Calculated properties

ωB97X-D3(BJ) predicts that the gas-phase ligand exchange Ir(acac)(CO)2 + TiCl4 → IrCl(CO)2 + Ti(acac)Cl3 (acac: acetylacetonate) has a R_Ir–O (reacting bond in reactant 1) of 2.04 Å, a Mayer bond order (MBO) of the reactive Ir–O bond in the first reactant of 0.94, a q_Hirshfeld(Ir) in the first reactant of 0.09 e, a Ti–Cl bond length (reacting bond, second reactant) of 2.16 Å, a Mayer bond order (MBO) of the reactive Ti–Cl bond in the second reactant of 1.20 and a Hirshfeld (stockholder) charge of titanium in the second reactant of 0.42 e.